PW6B95-D3(BJ)//ωB97X-D3(BJ) run on gas-phase protolysis Pt(acac)2 + HCOOH → Pt(HCOO)(acac) + Hacac, Hacac: acetylacetone (enol), acac: acetylacetonate (remark: the same calculation in ωB97M-V missed its lab check on activation energies; part of the path wasn't followed, so the barrier may be higher) finished: H(TS) − H(separated reactants) at 298 K on the singlet (S = 0) surface = 44.5 kJ mol⁻¹
PW6B95-D3(BJ)//ωB97X-D3(BJ) run on bimolecular gas-phase exchange Rh(CH₂CHCH₂)₃ + SiCl₄ → Rh(CH₂CHCH₂)₂Cl + SiCl₃CH₂CHCH₂ (remark: not checked against measurements; part of the path wasn't followed, so the barrier may be higher) finished: H(TS) − H(separated reactants) at 298 K on the singlet (S = 0) surface = 97.4 kJ mol⁻¹
CCSD(T)//PBE0-D3(BJ) run on gas-phase reaction ZnMe(NHiPr) → ZnMe(NH2) + propene (remark: not checked against measurements) finished: ΔH‡_298K for a single step = 264.8 kJ mol⁻¹
ωB97M-V//ωB97X-D3(BJ) (ωB97X-V for some structures) run on gas-phase reaction MoOF4 + B(OH)(OSiH3)2 → Mo(OB(OSiH3)2)(OH)F4, second reactant: a molecular model of boron's hydroxyl; surface modeled: silica (remark: not checked against measurements) finished: H(TS) − H(separated reactants) at 298 K on the singlet (S = 0) surface = 113.2 kJ mol⁻¹